[r2SCAN meta-GGA] VBr2Cl (Ama2): theoretical band gap = 0.00 eV